First-principles data

DFT-r2SCAN run on HfNb2TaO8 [Pmmm] finished: mean bond length at the Ta site for 6-fold coordination = 2.053 Å
HSE06+D3 run on Ta2FeS6 [Cm] finished: mean bond length at the Ta site for 6-fold coordination = 2.420 Å